{"compound": "calcium trisulfide", "space_group": "Aea2", "system": "biaxially strained by -0.75% in the (001) plane", "method": "HSE06", "theoretical bandgap energy [eV]": 1.92}